Simulation summary

r2SCAN gives the (310) surface of TiOF (P42/m) a surface energy of 0.7 J m⁻².